Simulation summary

r2SCAN+rVV10 gives 1,2-ethanedithiol adsorbed on methylated amorphous SiO2 as a model for SiOCH, with 2.8 Si–CH3 nm⁻² and 1.4 OH nm⁻² (1.45 nm² cell) (remark: not checked against measurements; one patch of a glass that a learned potential made; the slab may have a lower form) an energy of molecular adsorption, with negative values meaning bound of -0.80 eV.